monoclinic CoV2S2Se2 (Cm, no. 8), (001)-plane biaxial strain: +0.5% / LDA / d_max from V to its first coordination shell: 2.800 Å / strain perpendicular to the (001) plane: -0.294 %
Nb3VO8 (Cmmm) / r2SCAN / d_max from V to its first coordination shell: 2.071 Å
orthorhombic TiVO4 (Pnc2, no. 30), (100)-plane biaxial strain: -1.2% / PBEsol / d_max from V to its first coordination shell: 1.979 Å / strain perpendicular to the (100) plane: 1.043 %
CrVO4-type PVO4 (Cmcm, no. 63), -3.6% uniaxial strain parallel to [100] / PBE (remark: not the ground state) / d_max from V to its first coordination shell: 2.095 Å / mean transverse normal strain: 1.516 %
monoclinic V3Se4 (C2/m, no. 12), (001)-plane biaxial strain: +1% / PBEsol / d_max from V to its first coordination shell: 2.799 Å / strain perpendicular to the (001) plane: -0.489 %
monoclinic V3Mn3Sn2 (Pm, no. 6), P = 2.5 GPa / PBEsol / d_max from V to its first coordination shell: 3.093 Å / ΔV/V: -1.749 %
Hf2VPtSi4 (Pm), +1% uniaxial strain along [100] / r2SCAN / d_max from V to its first coordination shell: 3.140 Å / mean transverse normal strain: -0.343 %
triclinic SrV2P4O14 (P-1, no. 2), +0.75% uniaxial strain parallel to [010] / PBEsol / d_max from V to its first coordination shell: 2.087 Å / mean transverse normal strain: -0.326 %
VSn3S6Se2 (P2/m), +0.8% biaxial strain in the (001) plane / PBE+D3(BJ) / d_max from V to its first coordination shell: 2.499 Å / strain perpendicular to the (001) plane: -1.133 %
orthorhombic VW2NbS8 (Pmm2, no. 25), (010)-plane biaxial strain: +1.5% / PBE+D3(BJ) / d_max from V to its first coordination shell: 2.394 Å / strain perpendicular to the (010) plane: -0.463 %
monoclinic MoVSn2Se8 (P2/m, no. 10), P = 4 GPa / rev-vdW-DF2 / d_max from V to its first coordination shell: 2.497 Å / ΔV/V: -7.438 %
monoclinic Ta3VO10 (Pm, no. 6), P = 10 GPa / r2SCAN / d_max from V to its first coordination shell: 1.727 Å / ΔV/V: -4.408 %
orthorhombic WVO4 (Cmmm, no. 65) / LDA / d_max from V to its first coordination shell: 1.920 Å
VHf2NbC4 (Pmmm), -1% biaxial strain in the (001) plane / r2SCAN / d_max from V to its first coordination shell: 2.217 Å / strain perpendicular to the (001) plane: 0.542 %
orthorhombic V12AlSn3 (Pmmm, no. 47) / r2SCAN / d_max from V to its first coordination shell: 3.069 Å
monoclinic Sc2TaVAl2As2 (Pm, no. 6), P = 1.5 GPa / PBEsol / d_max from V to its first coordination shell: 2.875 Å / ΔV/V: -1.203 %